compound  space group  case  method  result
HfTiMoNi  P4mm  on the lattice of HfTiMoPd  r2SCAN meta-GGA  average nearest-neighbour interatomic distance 2.762 Å; mean distance d_avg of the 14 nearest atoms from the Ni site 2.986 Å
tantalum titanium nitride (TaTiN2)  Cmc21  same cell size and shape as TaWN2  r2SCAN meta-GGA  average nearest-neighbour interatomic distance 2.194 Å; mean distance d_avg of the 6 nearest atoms from the Ti site 2.208 Å
rock-salt TaC  Fm-3m  +1.6% biaxial strain parallel to (110), zero out-of-plane strain  r2SCAN meta-GGA  average nearest-neighbour interatomic distance 2.249 Å; smallest first-neighbour distance of carbon 2.249 Å; longest C–X distance (X = first-shell neighbor) 2.267 Å
intermetallic RuRh3Al4  P4/mmm  same cell size and shape as RuCo3Al4  r2SCAN meta-GGA  average nearest-neighbour interatomic distance 2.469 Å; mean distance d_avg of the 14 nearest atoms from the Rh site 2.654 Å